Computed values

transition-state theory on CCSD(T)//ωB97M-V gives the gas-phase reaction AlMe2Cl + H2O → AlMe2(OH) + HCl (remark: not checked against measurements; the saddle lies below the separated products; the reactants first form a complex; the barrier from the reactants' complex may be much higher) a log10 of the pseudo-first-order rate constant in s⁻¹ at 100 Pa of co-reactant and 200 °C of 2.1, a log10 of the pseudo-first-order rate constant in s⁻¹ at 100 Pa of co-reactant and 300 °C of 2.2 and a log10 of the pseudo-first-order rate constant in s⁻¹ at 100 Pa of co-reactant and 400 °C of 2.3. HSE06 (relaxed in HSE06) predicts that interstitial F in amorphous In-Ga-Zn oxide (In:Ga:Zn = 1:1:2) (at a site where it rests at charge -1 as a fluoride ion, with F bonded to Zn at 2.10 Å, In at 2.20 Å, In at 2.44 Å, Fermi level at the conduction band minimum, against ½F2) (remark: a learned potential made the glass; not checked against measurements; one site in one model) has a formation energy at charge -1 of -3.40 eV. DD-PBE0 on HSE06 geometries gives a vacant Zn site complexed with In on the Zn site in wurtzite zinc oxide (charge +1, spin 1, about Cs symmetry, nucleus: Zn with 4 O at 1.93 to 2.02 Å, 2.02 Å from the atom with the most spin, mean of 2 alike) (remark: the isotropic part lacks core polarization) an a_iso(⁶⁷Zn) of -8.99 MHz and a ⁶⁷Zn dipolar hyperfine coupling T (A∥ = a_iso + 2T) of 1.13 MHz. HSE gives a near-interfacial V_O defect (neighbor substitution: 2 Hf → 2 Y) in the all-amorphous HfO2/InGaZnO4 heterostructure (distance from interface 1 into the amorphous HfO2: 0.0 Å) (remark: one site in one model; this method missed its lab check) a 115In isotropic hyperfine interaction at the main spin-bearing atom, charge state -1 of 5442.1 MHz. a collision-limit estimate on CCSD(T)//PBE0-D3(BJ) gives the gas-phase reaction Sn(NH2)2(NMe2)2 → Sn(NH2)(NMe2)2 + NH2 (remark: not checked against measurements) an upper-limit estimate of log10(k_∞ / s⁻¹) at T = 200 °C of -14.3, an upper-limit estimate of log10(k_∞ / s⁻¹) at T = 300 °C of -8.5 and an upper-limit estimate of log10(k_∞ / s⁻¹) at T = 400 °C of -4.5. scalar-relativistic CCSD(T) predicts that an isolated neutral Co–Ta atom pair (lowest-energy state found, with respect to the isolated atoms) (remark: not checked against measurements; lacks spin-orbit coupling, which matters here; less sure, as one determinant describes the pair poorly) has a pair potential V(r) at r = 1.8 Å of -1.223 eV and a pair potential V(r) at r = 2 Å of -1.673 eV. optB88-vdW//r2SCAN+rVV10 predicts that MoO2Cl2 adsorbed on a full inhibitor layer of butanethiol (bound by BuSH + OH* → C4H9S* + H2O; 5.2 per nm²), less one molecule per cell, on amorphous InGaZnO4 with 6.9 OH per nm² (1.16 nm² cell) (remark: not checked against measurements; one patch of a glass that a learned potential made; the slab has a lower form) has a molecular adsorption energy (negative if bound) of -0.65 eV. RPBE//rev-vdW-DF2 predicts that the reaction NH3* + F* → NH2* + HF* on Si-terminated tetragonal MoSi2(112) (remark: the top lies below the separated reactants or products) has an activation energy E_a (reference: reactants adsorbed separately) of 1.18 eV. PBEsol ΔSCF on r2SCAN+rVV10 geometries gives a surface Co atom (bonded to 7 Si, and to Si of the adsorbate; 0.4 Å below the adsorbate-free surface's top heavy atom) beside reacted Si2Cl6 (split into Cl5Si2 (on Co) and Cl (on Co and Si)) on pristine CoSi2(111) terminated by a complete Si–Co–Si triple layer (surface concentration Γ = 0.91 nm⁻²) (remark: its lab check passed, but had no case like this; other products may be lower) a Co 2p3/2 core-level shift with respect to the substrate line of 0.12 eV. transition-state theory on rev-vdW-DF2//r2SCAN+rVV10 gives the reaction SiH2(NEt2)2 → SiH(NEt2)2* + H* (SiH2(NEt2)2 = bis(diethylamino)silane) at a full inhibitor layer of aniline (bound by aniline → C6H6N* + ½ H2; 2.0 per nm²) on bare W(110) surface (at a gas pressure of 10 Pa, in a 1.48 nm² simulation cell) (remark: not checked against measurements; from a constrained structure, not a true saddle; with estimated vibrations) a log10 of the reverse rate constant in s⁻¹ at 250 °C of 10.3 and a log10 of the probability of reaction per gas-surface collision at 250 °C of 0.0. r²SCAN predicts that Li migration by the interstitial mechanism in α-quartz SiO2 (P3221) (path: the lowest for long-range travel along one line, charge +1) (remark: not checked against measurements) has a migration barrier of 0.13 eV, a migration volume (positive if pressure raises the barrier) of -0.3 Å^3, a dE_m/dε for in-plane biaxial strain, (001) plane (ε > 0 in tension) of -5 meV/%, a minimum strain derivative of the migration barrier over orientations, uniaxial stress along [100] (tensile strain positive) of -10 meV/% and an upper limit over orientations of the slope of hopping barrier versus tensile strain, uniaxial loading along [100] of 14 meV/%. r2SCAN+rVV10 predicts that SiH4 adsorbed on Si0.5Ge0.5(100)-(2×1), with one H on each dimer atom (1.22 nm² cell) (remark: not checked against measurements; one random arrangement of the alloy) has a molecular adsorption energy (negative if bound) of -0.20 eV.